{"compound": "RbTaF3", "space_group": "No. 221", "system": "-2.25% biaxial strain in the (001) plane", "method": "GGA-PBEsol", "calculated bandgap energy [eV]": 0.00}
{"compound": "MgCd3SeTe3", "space_group": "No. 38", "method": "GGA-PBEsol", "calculated bandgap energy [eV]": 0.65}
{"compound": "Mg2SeTe", "space_group": "I-42d", "system": "-0.75% biaxial strain in the (100) plane", "method": "HSE03", "calculated bandgap energy [eV]": 3.03}
{"compound": "ZrHf2TaN4", "space_group": "No. 10", "system": "on the lattice of ZrTi2TaN4", "method": "HSE", "calculated bandgap energy [eV]": 0.00}